NH3* → NH2* + H* on Mo(321) already carrying 7.2 × 10¹⁴ Cl adatoms/cm², lateral cell area: 1.11 nm² by rev-vdW-DF2 => transition-state N–H bond length for the bond being broken 1.37 Å, magnitude of the imaginary frequency at the transition state in the rigid-slab approximation 1333 cm-1, net adsorbate charge at the transition state from Bader analysis -0.26 e, ZPE difference between transition state and initial state -0.19 eV
bare rutile TiO2(110), ordered monolayer of the carboxylic acid C7H6O2 (R-COOH → RCOO* + H*, R = phenyl, H* on a surface anion), 3.49 molecules per square nanometre, with 2 in the computational cell by optB88-vdW on rev-vdW-DF2 geometries (remark: this kind of calculation missed its lab check; sensitive to the slab's thickness; such changes were mostly too negative) => change in work function after coating, taken as the vacuum-level step with band bending neglected -1.70 eV
HfZrO4 (space group Pc), F on O's site next to Ti on Hf's site, polar orthorhombic phase, Hf and Zr in alternate (001) planes, charge +2, spin 1/2, on the O site with 1 Hf and 2 Zr at a mean 2.11 Å, about C1 symmetry, nucleus: O with 1 Ti at 2.10 Å, 1 Hf at 2.16 Å, 1 O at 2.22 Å and 1 Zr at 2.36 Å, with the most spin by HSE => integrated p spin density inside the atomic PAW sphere 0.494 electrons
bixbyite In2O3 (space group Ia-3), Al on In's site next to Zn on In's site, charge 0, spin 1/2, on the In site with 6 O at a mean 2.18 Å and the In site with 6 O at a mean 2.19 Å, about C1 symmetry, nucleus: In with 6 O at 2.11 to 2.28 Å, 4.69 Å from the atom with the most spin by PBEsol on HSE06 geometries (remark: a lower, rearranged state exists; the isotropic part lacks core polarization) => isotropic hyperfine coupling constant a_iso for ¹¹⁵In -44.2 MHz, axial component of the ¹¹⁵In hyperfine tensor, (A∥ − a_iso)/2 2.75 MHz